Calculated properties

Compound, System, Method, Remark, "Vacuum level shift ΔE_vac on coating, excluding band bending [eV]"
bare monoclinic HfO2(-111), "ordered monolayer of the carboxylic acid C13H10O2 (R-COOH → RCOO* + H*, R = biphenyl-4-yl, H* on a surface anion), 2.29 molecules per nm², 1 per cell", r2SCAN+rVV10 on rev-vdW-DF2 geometries, this kind of calculation missed its lab check; such changes were mostly too negative, -1.55